First-principles data

Compound	Symmetry	System	Method	Remark	Result
MgSn5Te6	C2/m	(010) surface, 13.2 Å film	HSE06	-	theoretical Eg 0.92 eV
ZrTa3C4	I4/mmm	neutral C vacancy (next to 4 Ta and 2 Zr), 32-atom cell	r2SCAN+D3(BJ)-ATM+SOC	-	density of states within about 0.4 eV of the Fermi energy 0.299 states/eV per atom
InCdLiTe2Se	P1, #1	-	r2SCAN+D4	-	V/N 31.0 Å³ per atom
CuBaBSe3	C2/m, #12	(1 0 0) facet, slab thickness = 5.1 Å	HSE06	-	electron affinity (EA) 2.69 eV
ZnRhRuTi	F-43m, #216	(1 1 0) facet, slab thickness = 6.4 Å	HSE06	-	theoretical Eg 0.00 eV
ReMo3Se8	Imm2, #44	As dopant on a Se site (site 4 of 4), 1-in-16 replacement	mBEEF	doubtful: it includes the strain energy of another functional's geometry	ΔE_sub -0.15 eV
NaLiSeO4	I-4	(100) surface, 10.5 Å film	HSE06	-	average nearest-neighbor distance 1.771 Å; vertical distance between the film's topmost and bottommost nuclei 9.802 Å; shortest interatomic contact 1.621 Å
LaCsTe2	R-3m, #166	S dopant on a Te site, 1-in-14 replacement	PBEsol	-	ΔE_sub -0.75 eV
Ta5Si3	Fmmm	Cu substituting for Si (10-fold site), 1 in 12	r2SCAN	-	ΔE_sub 1.45 eV
InBSb2	P3m1, #156	-	PET-OMAD-S (machine-learned potential)	-	V/N 25.0 Å³ per atom
InNi4Ca2Sb3	C222, #21	La dopant on a Ca site, 1-in-6 replacement	r2SCAN-L	-	density of states within about 0.4 eV of the Fermi energy 0.565 states/eV per atom
NiAgCu2Al6	P3m1	(11-20) surface, 4.1 Å film	LDA	doubtful: it includes the strain energy of another functional's geometry	surface energy γ 1.48 J/m2
PbGe3Se3Te	Cm, #8	-	PBEsol	-	V/N 24.5 Å³ per atom
TlMgF3	Pm-3m, #221	-	r2SCAN	-	unit-cell edge length a 4.080 Å
TiMgLi2O4	I-4m2, #119	neutral interstitial Li, supercell size: 40 atoms	HSE06	-	theoretical largest eigenvalue gap in the neighborhood of the Fermi level 3.304 eV; theoretical ε(lowest unoccupied) − ε(highest occupied) 0.000 eV
CsNbP2O8	C2/m	neutral Cu interstitial, 36-atom cell	PBEsol+U	doubtful	total spin magnetic moment of the cell 0.005 μ_B; largest local spin magnetic moment μ_spin 0.005 μ_B